- (Ga, Li) co-doped anatase TiO2 (1 Ga_Ti + 1 Li_i in 8 f.u.), most favorable arrangement found, P222 symmetry, no external stress: r2SCAN+rVV10 (remark: not checked against measurements) ⟨Ti–X⟩ bond length 1.950 angstrom, effective co-ordination number of titanium 6, ⟨Ga–X⟩ bond length 1.968 angstrom, effective co-ordination number of gallium 6, ⟨Li–X⟩ bond length 1.888 angstrom, effective co-ordination number of lithium 4
- c-In2O3, interstitial oxygen (O_i), charge +1, spin 1/2, about C1 symmetry, nucleus: In with 6 O at 2.16 to 2.23 Å, 4.69 Å from the atom with the most spin: PBEsol on HSE06 geometries (remark: the isotropic part lacks core polarization) isotropic part of the ¹¹⁵In hyperfine interaction -6.43 MHz, anisotropic ¹¹⁵In hyperfine interaction constant b (A∥ = a + 2b) 0.81 MHz
- HfO2(001) (monoclinic, clean surface), ordered monolayer of the phosphonic acid C2H7O3P (R-PO(OH)2 → RPO3H* + H*, R = ethyl, H* on a surface anion), molecules packed at 2.53 per nm², 2 to a cell: optB88-vdW on rev-vdW-DF2 geometries (remark: this kind of calculation missed its lab check; such changes were mostly too negative; protons moved, so the layer isn't quite the equation's product; includes a rearrangement of the surface) work function change upon coating (vacuum level shift, no band bending) -2.21 eV
- IrAl (Pm-3m), isolated [100] wire in vacuum, 0.96 nm in diameter,, 16 atoms/cell, cell formula Al8Ir8, 300 K, I ∥ wire axis: RPBE on rescaled r2SCAN geometries (remark: not checked against measurements) G_ball 7.95 G₀, specific ballistic conductance Gb/A 0.839 ×10¹⁵ S/m², specific ballistic conductance (G/A) divided by its bulk value 2.43, bulk-normalized conductivity (CRTA, same τ as bulk) 1.97